Computed values

DFT-HSE06 gives SnCuRh2 (P4/mmm) a formation energy per atom of -0.44 eV/atom.
DFT-PBEsol predicts that MgSrSe4 (I222) has a formation energy per atom of -1.03 eV/atom.